DFT results

Mg₅ZnS₅Se in P2 was studied in GGA-PBEsol, where its energy of formation equals -1.27 eV per atom.
Within GGA-PBE, RbCuMnS₂ in I-4m2 (under biaxial strain of -1.5% in the (001) plane) is found to have a largest spin moment on one atom of 4.102 μB, an energy relative to the unstrained cell of 2.855 meV/atom and a mean in-plane stress, positive in tension of -1.317 GPa.
Sn₅Se₂Te₃ in R-3m (at the lattice parameters of Ge₅Se₂Te₃) was studied in r2SCAN meta-GGA, where its calculated band gap equals 0.00 eV.
Within GGA-PBEsol, NbNO in I41md (+1.5% biaxial strain in the (001) plane) is found to have an energy relative to the unstrained cell of 6.149 meV/atom and a mean in-plane stress, positive in tension of 5.246 GPa.